[HSE06+D3(BJ)] Mo vacancy near the interface of amorphous HfO2 on monolayer MoS2, interface 1, 3.0 Å into the single-layer MoS2, bonded to 6 S (remark: one site in one model; includes a wider rearrangement of the stack; the carrier is trapped on other atoms nearby; not converged with the cell's size; this method missed its lab check): Franck–Condon level for the +4 → +3 charge change, measured up from the VBM of monolayer MoS2 = 0.32 eV, reorganization energy in the final charge state, q = +4 → +3 = 0.15 eV, Franck–Condon level for the +3 → +4 charge change, measured up from the VBM of monolayer MoS2 = -0.13 eV, reorganization energy in the final charge state, q = +3 → +4 = 0.29 eV, configuration coordinate displacement ΔQ for the +4/+3 transition = 3.1 amu^½ Å
[HSE06+D3(BJ)] O vacancy near the interface of amorphous Al2O3 on monolayer MoS2, 3.8 Å from interface 2 in a-Al2O3, coordinated by 3 Al (remark: one site in one model; a nearby site is lower; a lower state of another sort isn't counted; not converged with the cell's size; a lower structure may be missing; this method missed its lab check; includes rebonding): Franck–Condon level for the +1 → +2 charge change, measured up from the VBM of monolayer MoS2 = 1.37 eV, reorganization energy in the final charge state, q = +1 → +2 = 0.70 eV, configuration coordinate displacement ΔQ for the +2/+1 transition = 3.5 amu^½ Å